Computed values

With HSE06 with r2SCAN's spin-orbit shift, we obtain for a tungsten disulfide/PtSSe van der Waals heterostructure a computed band gap E<sub>g</sub> of PtSSe of 2.11 eV and a computed band gap E<sub>g</sub> of WS<sub>2</sub> of 2.04 eV.
With r2SCAN+rVV10, we obtain for the trititanium aluminide (10-10) [P6<sub>3</sub>/mmc]/gallium antimonide (110) [F-43m] interface a closest atomic contact across the interface of 2.53 Å and an interface dipole Δ of -0.906 eV.